CN6O [Pnma], at 4 GPa | r2SCAN+D3(BJ) | optical transition energy (median) 6.692 eV
β-ytterbium borate | rSCAN (remark: 4f levels left out) | optical transition energy (median) 11.89 eV
krypton [Fm-3m], at 8 GPa | DFT-r2SCAN | optical transition energy (median) 13.35 eV
AgAlO2 [Pna21] | DFT-r2SCAN | optical transition energy (median) 8.410 eV
ordered YTa0.5Nb0.5O4 [P2] | DFT-r2SCAN | optical transition energy (median) 8.959 eV
Y2ZnSnO6 [C2/m] | DFT-PBEsol | optical transition energy (median) 8.040 eV
AgRbK2Cl4 [P2/m] | HSE06+BSE | optical transition energy (median) 8.196 eV
SrPbMgH6 [P3m1] | optB86b-vdW | optical transition energy (median) 4.308 eV
Y3AsS3 [Cm], on the lattice of In3AsS3 | DFT-PBEsol | optical transition energy (median) 4.260 eV
MgAg2F8 [I422] | DFT-PBEsol | optical transition energy (median) 4.246 eV
SeOCl2 [P21/m], at 1 GPa | rev-vdW-DF2 | optical transition energy (median) 4.590 eV
SrCu2GeS4 [I-42m] | AK13 | optical transition energy (median) 6.354 eV
O3-NaScO2 [R-3m], +6.75% shear strain between [0001] and [1-100] | DFT-r2SCAN | optical transition energy (median) 8.750 eV | strain energy 10.03 meV atom⁻¹ | shear stress 4.252 GPa
Ba2SbAsO6 [Cm] | DFT-PBEsol | optical transition energy (median) 4.361 eV | orientationally averaged effective hole mass (harmonic average) 0.911 m_0
SrAl2O4 [P21], -1% biaxial strain in the (010) plane | DFT-PBEsol | optical transition energy (median) 10.63 eV | strain energy 1.446 meV atom⁻¹ | direction-averaged in-plane stress σip (positive for tension) -1.510 GPa
silver tetracyanoborate [P-43m], +1.6% biaxial strain in the (001) plane | DFT-r2SCAN | optical transition energy (median) 8.193 eV | strain energy 0.095 meV atom⁻¹ | direction-averaged in-plane stress σip (positive for tension) 0.152 GPa